Sr2PdAuIn4 in Amm2 | r²SCAN+SOC | density of states within about 0.2 eV of the Fermi level 0.383 states/eV per atom
Zr2Al3 (100) in Fdd2, 11.9 Å film | N12 | density of states within about 0.2 eV of the Fermi level 0.681 states/eV per atom
Ti2NbPd in P4/mmm, (110) surface, 9.0 Å film | DFT-PBEsol | density of states within about 0.2 eV of the Fermi level 1.348 states/eV per atom
Ti2Al3, (100)-oriented slab, about 8 Å thick ({110} on the underlying cubic axes), with Mg for the outermost Al | DFT (LDA) | density of states within about 0.2 eV of the Fermi level 0.959 states/eV per atom
PtPd5 in C2/m, (100) surface, 6.7 Å film | DFT-PBEsol | density of states within about 0.2 eV of the Fermi level 2.341 states/eV per atom
MnFe2Co8Ni (010) in Cmm2, 10.5 Å film | DFT-PBEsol | density of states within about 0.2 eV of the Fermi level 1.360 states/eV per atom | spin polarisation near the Fermi level -36.34 % | largest spin moment on one atom 2.927 μB
Ti3Mo3Ge2Si (10-10) in P-62m, 18.1 Å film | DFT (LDA) | density of states within about 0.2 eV of the Fermi level 0.829 states/eV per atom
CaRuP in P4/nmm | MS-PBEl | density of states within about 0.2 eV of the Fermi level 0.648 states/eV per atom